Simulation summary

OH-terminated amorphous SiO2 (4.1 OH nm⁻²), reaction O-[C3H9Si]* + CoCp2 → O-Co(C5H5)* + [C3H9Si]C5H5 (CoCp2 = bis(cyclopentadienyl)cobalt) at a full inhibitor layer of (dimethylamino)trimethylsilane (bound by SiMe3(NMe2) + H* → SiC3H9* + C2H7N; 2.8 per nm²), 1.45 nm² slab cell, gas phase at 10 Pa by transition-state theory on optB88-vdW//r²SCAN+rVV10 (remark: not checked against measurements; from a constrained structure, not a true saddle; one patch of a glass that a learned potential made; the slab has a lower form; with estimated vibrations) => lg(k/s⁻¹) for the reaction starting from the adsorbed state, 250 °C -22.0
amorphous Al2O3 with 7.2 OH per nm², reaction [C4H10Si]H* + MoCl5 → [C4H10Si]MoCl4* + HCl at a full inhibitor layer of butylsilane (bound by SiH3(nBu) + H* → SiC4H11* + H2; 2.7 per nm²), less one molecule per cell,, 1.11 nm² cell, gas at 10 Pa by transition-state theory on HSE06-D3(BJ)//r²SCAN+rVV10 (remark: not checked against measurements; one patch of a glass that a learned potential made; the slab has a lower form; with estimated vibrations) => lg(k/s⁻¹) for the reaction starting from the adsorbed state, 400 °C 6.2
amorphous Si3N4 with 4.3 NH2 and 4.3 NH per nm², reaction [C11H19O2]* + HfCl4 → Cl* + [C11H19O2]HfCl3 at a full inhibitor layer of 2,2,6,6-tetramethyl-3,5-heptanedione (enol) (bound by Hthd + NH2* → C11H19O2* + NH3; 1.7 per nm²), 1.16 nm² cell, gas at 10 Pa by transition-state theory on rev-vdW-DF2//r²SCAN+rVV10 (remark: not checked against measurements; from a constrained structure, not a true saddle; its edge-sharing tetrahedra may be unusually reactive; one patch of a glass that a learned potential made; the slab has a lower form; with estimated vibrations) => lg(k/s⁻¹) for the reaction starting from the adsorbed state, 250 °C -19.6
bare Ru(0001), reaction Ti(NMe2)4 → Ti(NMe2)3* + NMe2* (Ti(NMe2)4 = tetrakis(dimethylamido)titanium) at a full inhibitor layer of acetylacetone (enol) (bound by Hacac → C5H7O2* + ½ H2; 2.5 per nm²), less one molecule per cell,, 1.57 nm² cell, gas at 10 Pa by transition-state theory on rev-vdW-DF2//r²SCAN+rVV10 (remark: not checked against measurements; from a constrained structure, not a true saddle; the inhibitors move aside, over an unknown barrier; with estimated vibrations) => lg(k/s⁻¹) for the reaction starting from the adsorbed state, 250 °C -9.9
OH-terminated amorphous HfO2 (6.7 OH nm⁻²), reaction C3H9Si* + H2O → C3H10OSi + H* at a full inhibitor layer of methoxytrimethylsilane (bound by SiMe3(OMe) + H* → SiC3H9* + CH4O; 2.5 per nm²), 1.19 nm² slab cell, gas phase at 10 Pa by transition-state theory on optB88-vdW//r²SCAN+rVV10 (remark: r2SCAN+rVV10 missed its lab check on layers' densities and losses; one patch of a glass that a learned potential made; with estimated vibrations) => lg(k/s⁻¹) for the reaction starting from the adsorbed state, 250 °C -7.5